crystal  case  functional  remark  Gibbs energy rise at 25 °C (between the two points that set ωB97M-V's barrier) [kJ/mol]
the aqueous cleavage of the Si-Si bond of SiH2(OH)-Si(SiH3)2GeH3 (a cluster model of SiGe) by HF2⁻  3 further explicit waters, etchant at 1 mol/L, associative path  B3LYP-D4/C-PCM  this method missed its lab check; rough, as its top isn't a saddle  63.5
aqueous cleavage of the Si-O bond of Si(OH)2-O in the ring Si(OH)2O(SiH2O)2 (a cluster model of strained SiO2) by F⁻ with NH4⁺  3 extra explicit H2O, [preassociated etchant] = 1 M, associative mechanism  B3LYP-D4/C-PCM  this method missed its lab check  48.0
Cl$_{2}$ oxidation of the Si–H bond in Si(OSiH$_{3}$)$_{3}$-H in water (cluster model of native oxide on Si)  concerted oxidation with 3 additional explicit waters, etchant concentration 1 mol L⁻¹  B3LYP-D4/C-PCM  this method missed its lab check  76.5
H$_{2}$O$_{2}$ oxidation of the Si–H bond of the Si model cluster Si(SiH$_{3}$)$_{3}$–H in water  microsolvated by 2 additional H2O, c(etchant) = 1 mol/L, oxidation in multiple steps  B3LYP-D4/C-PCM  this method missed its lab check  134.5
aqueous Si-N scission with H$_{2}$F$_{3}$⁻ as the etching species (Si(CH$_{3}$)(NH$_{2}$)$_{2}$-NHSiH$_{3}$ cluster for SiCN)  extra explicit waters: 3, etchant: 1 M, mechanism: associative  B3LYP-D4/C-PCM  this method missed its lab check; probably overstates the barrier, as another protonated group would leave first; ωB97M-V's Si-N barriers are far below those from measured etch rates  45.5
the aqueous cleavage of the B-O bond of B(OH)2-OSi(OH)3 (a cluster model of borosilicate glass) by acid hydrolysis with H3O⁺  4 further explicit waters, etchant at 1 mol/L, associative path  B3LYP-D4/C-PCM  this method missed its lab check; probably too high, as the hydronium must stay beside the bond  55.9
H$_{3}$PO$_{4}$-mediated cleavage of the Si–N bond in the Si-rich SiN_x cluster Si(SiH$_{3}$)$_{3}$–NHSiH$_{3}$ in aqueous solution  3 extra explicit H2O, [etchant] = 1 M, direct route, no adduct  B3LYP-D4/C-PCM  this method missed its lab check; rough, as its top isn't a saddle; ωB97M-V's Si-N barriers are far below those from measured etch rates  65.0
aqueous oxidation of the Si-H bond of Si-H at a corner of a ten-atom cage cut from silicon and capped with H, as on a (111) face (a cluster model of silicon) by peracetic acid with HF  microsolvated by 3 additional waters, 1 M etchant with its components preassociated, oxidation in a single step  B3LYP-D4/C-PCM  this method missed its lab check  119.3